First-principles data

[MACE-MPA-0 (machine-learned potential)] W2MnCr3 in Amm2 (remark: without LO-TO splitting): highest-frequency Γ mode without LO–TO splitting = 283 cm^-1